Simulation summary

[r2SCAN+rVV10] TlCa4O5 (space group I4/m): ρ_calc = 5.22 g/cc, energy relative to the most stable decomposition products = 47 meV atom⁻¹, cohesive energy of the solid = 5.29 eV atom⁻¹, density of states at the Fermi level = 0.08 per eV per atom
[r2SCAN meta-GGA] cubic Ca3Bi4O12 (space group Im-3m, No. 229): ρ_calc = 6.45 g/cc, energy relative to the most stable decomposition products = 212 meV atom⁻¹, cohesive energy of the solid = 4.18 eV atom⁻¹, density of states at the Fermi level = 0.08 per eV per atom
[r2SCAN meta-GGA] Rh6Sn4B (space group P63/mmc): ρ_calc = 9.76 g/cc, energy relative to the most stable decomposition products = -36 meV atom⁻¹, cohesive energy of the solid = 5.22 eV atom⁻¹, density of states at the Fermi level = 0.22 per eV per atom
[r2SCAN+rVV10] AgIn3As2Se2 (space group P-4m2): ρ_calc = 5.66 g/cc, energy relative to the most stable decomposition products = 11 meV atom⁻¹, cohesive energy of the solid = 3.25 eV atom⁻¹
[r2SCAN meta-GGA] monoclinic Ge(TeO3)2 (space group P2_1/c, No. 14): ρ_calc = 5.10 g/cc, energy relative to the most stable decomposition products = -13 meV atom⁻¹, cohesive energy of the solid = 4.15 eV atom⁻¹
[r2SCAN meta-GGA] cubic gadolinium titanate (space group Fd-3m, No. 227): ρ_calc = 6.58 g/cc, energy relative to the most stable decomposition products = -7 meV atom⁻¹, cohesive energy of the solid = 6.97 eV atom⁻¹; vs expt.: density 6660 kg/m³
[r2SCAN meta-GGA] tetragonal Ti3PdAl4 (space group P4/mmm, No. 123): ρ_calc = 4.75 g/cc, energy relative to the most stable decomposition products = 19 meV atom⁻¹, cohesive energy of the solid = 4.63 eV atom⁻¹, density of states at the Fermi level = 0.62 per eV per atom
[r2SCAN meta-GGA] Zr3Ni4As4 (space group Immm): ρ_calc = 8.05 g/cc, energy relative to the most stable decomposition products = 67 meV atom⁻¹, cohesive energy of the solid = 5.11 eV atom⁻¹, density of states at the Fermi level = 0.41 per eV per atom
[r2SCAN meta-GGA] Ba4Au3Ga (space group Pmm2): ρ_calc = 7.35 g/cc, energy relative to the most stable decomposition products = 39 meV atom⁻¹, cohesive energy of the solid = 3.33 eV atom⁻¹, density of states at the Fermi level = 0.60 per eV per atom
[r2SCAN meta-GGA] orthorhombic Sc5Si2Bi2 (space group Cmce, No. 64): ρ_calc = 5.79 g/cc, energy relative to the most stable decomposition products = -15 meV atom⁻¹, cohesive energy of the solid = 4.63 eV atom⁻¹, density of states at the Fermi level = 0.57 per eV per atom
[r2SCAN meta-GGA] tetragonal Zn2OS (space group I-42d, No. 122): ρ_calc = 4.88 g/cc, energy relative to the most stable decomposition products = 65 meV atom⁻¹, cohesive energy of the solid = 3.43 eV atom⁻¹
[vdW-DF3-opt2] tetragonal SrRhBe (space group P4/nmm, No. 129): ρ_calc = 4.65 g/cc, energy relative to the most stable decomposition products = 36 meV atom⁻¹, density of states at the Fermi level = 0.47 per eV per atom
[r2SCAN meta-GGA] MgCd2Se3 (space group Imm2): ρ_calc = 4.83 g/cc, energy relative to the most stable decomposition products = 3 meV atom⁻¹, cohesive energy of the solid = 2.91 eV atom⁻¹
[r2SCAN meta-GGA] orthorhombic C2S (space group Imma, No. 74): ρ_calc = 3.28 g/cc, energy relative to the most stable decomposition products = 138 meV atom⁻¹, cohesive energy of the solid = 6.07 eV atom⁻¹; vs expt.: Ca2SiO4 (β, P21/c): density 3.27 g/cm³ (298 K)
[r2SCAN meta-GGA] tetragonal Ti2Cu3 (space group I4/mmm, No. 139): ρ_calc = 6.97 g/cc, energy relative to the most stable decomposition products = 40 meV atom⁻¹, cohesive energy of the solid = 4.31 eV atom⁻¹, density of states at the Fermi level = 0.53 per eV per atom
[r2SCAN meta-GGA] Pt7Cu5 (space group Pmm2): ρ_calc = 16.83 g/cc, energy relative to the most stable decomposition products = 37 meV atom⁻¹, cohesive energy of the solid = 5.07 eV atom⁻¹, density of states at the Fermi level = 0.72 per eV per atom
[r2SCAN meta-GGA] monoclinic Tb3PdGe3 (space group C2/m, No. 12): ρ_calc = 8.85 g/cc, energy relative to the most stable decomposition products = 6 meV atom⁻¹, density of states at the Fermi level = 0.44 per eV per atom
[r2SCAN meta-GGA] orthorhombic Ba2Ga3Sn (space group Fmmm, No. 69): ρ_calc = 5.48 g/cc, energy relative to the most stable decomposition products = -6 meV atom⁻¹, cohesive energy of the solid = 3.29 eV atom⁻¹, density of states at the Fermi level = 0.29 per eV per atom
[r2SCAN meta-GGA] CaIr2O6 (space group P-31m): ρ_calc = 7.46 g/cc, energy relative to the most stable decomposition products = 15 meV atom⁻¹, cohesive energy of the solid = 5.11 eV atom⁻¹
[r2SCAN meta-GGA] orthorhombic DyIrGe (space group Pnma, No. 62): ρ_calc = 12.76 g/cc, energy relative to the most stable decomposition products = -34 meV atom⁻¹, density of states at the Fermi level = 0.32 per eV per atom
[r2SCAN meta-GGA] orthorhombic Ba2CuS3 (space group Cmcm, No. 63): ρ_calc = 4.33 g/cc, energy relative to the most stable decomposition products = 108 meV atom⁻¹, cohesive energy of the solid = 4.42 eV atom⁻¹, density of states at the Fermi level = 0.34 per eV per atom
[r2SCAN meta-GGA] tetragonal Zr3Ag4 (space group I4/mmm, No. 139): ρ_calc = 8.57 g/cc, energy relative to the most stable decomposition products = 9 meV atom⁻¹, cohesive energy of the solid = 4.17 eV atom⁻¹, density of states at the Fermi level = 0.41 per eV per atom
[rev-vdW-DF2] hexagonal HoPtAs (space group P6_3/mmc, No. 194): ρ_calc = 12.21 g/cc, energy relative to the most stable decomposition products = 7 meV atom⁻¹, density of states at the Fermi level = 0.21 per eV per atom
[r2SCAN+rVV10] zinc blende gallium antimonide: ρ_calc = 5.59 g/cc, energy relative to the most stable decomposition products = -206 meV atom⁻¹, cohesive energy of the solid = 3.12 eV atom⁻¹; vs expt.: density 5.6137 g/cm³ (single crystal, 298 K), cohesive energy 584 kJ/mol (zincblende, heat of atomization at 298 K, from thermochemical data)
[r2SCAN meta-GGA] tetragonal ZrMn4Al8 (space group I4/mmm, No. 139): ρ_calc = 4.51 g/cc, energy relative to the most stable decomposition products = 33 meV atom⁻¹, cohesive energy of the solid = 3.99 eV atom⁻¹, density of states at the Fermi level = 0.48 per eV per atom
[r2SCAN+rVV10] triclinic AgGe2Te3 (space group P-1, No. 2): ρ_calc = 5.95 g/cc, energy relative to the most stable decomposition products = 47 meV atom⁻¹, cohesive energy of the solid = 3.15 eV atom⁻¹
[r2SCAN meta-GGA] tetragonal Ag2MgGeS4 (space group I-4, No. 82): ρ_calc = 4.10 g/cc, energy relative to the most stable decomposition products = 2 meV atom⁻¹, cohesive energy of the solid = 3.53 eV atom⁻¹
[r2SCAN meta-GGA] orthorhombic Sc2Pt3Si2 (space group Pbam, No. 55): ρ_calc = 10.82 g/cc, energy relative to the most stable decomposition products = -35 meV atom⁻¹, cohesive energy of the solid = 6.19 eV atom⁻¹, density of states at the Fermi level = 0.17 per eV per atom
[r2SCAN+rVV10] monoclinic niobium tetrabromide (space group C2/m, No. 12): ρ_calc = 4.76 g/cc, energy relative to the most stable decomposition products = -13 meV atom⁻¹, cohesive energy of the solid = 3.57 eV atom⁻¹; vs expt.: NbBr4 (orthorhombic): density 4.86 g/cm³ (X-ray density)
[r2SCAN+U] tetragonal chromium tantalate (space group I4_1md, No. 109): ρ_calc = 7.54 g/cc, energy relative to the most stable decomposition products = -21 meV atom⁻¹
[r2SCAN meta-GGA] Pt7InGe2 (space group I4/mmm): ρ_calc = 16.47 g/cc, energy relative to the most stable decomposition products = 4 meV atom⁻¹, cohesive energy of the solid = 5.43 eV atom⁻¹, density of states at the Fermi level = 0.34 per eV per atom
[r2SCAN meta-GGA] Ruddlesden–Popper bilayer strontium ruthenate (space group I4/mmm, No. 139): ρ_calc = 6.08 g/cc, energy relative to the most stable decomposition products = 6 meV atom⁻¹, cohesive energy of the solid = 5.38 eV atom⁻¹, density of states at the Fermi level = 0.18 per eV per atom